{"formula": "bare (010) β-Ga2O3", "case": "surface Ga atom (bonded to 3 O, and to Cl of the adsorbate; level with the adsorbate-free surface's top heavy atom; one of 3 alike) beside reacted SiH2Cl2 (split into SiH2 (on O) and 2 × Cl (on Ga)), coverage 0.73 per nm²", "xc": "PBEsol ΔSCF on r2SCAN+rVV10 geometries", "remark": "its lab check passed, but had no case like this; the surface is metastable, as it has a lower form; its calibration, in a metal, may not carry over; other products may be lower", "core-level Ga 2p3/2 binding energy (from the vacuum level of the adsorbate-free surface, calibrated to one measured line) [eV]": 1123.57}